First-principles data

formula, space group, functional, remark, result
Hf₂NiGa, P4/mmm, HSE06 hybrid DFT, -, formation energy -0.35 eV/atom
NbTaSi₂C₄, P3m1, r2SCAN meta-GGA, without LO-TO splitting, maximum zone-center phonon frequency (no LO-TO splitting) 723 1/cm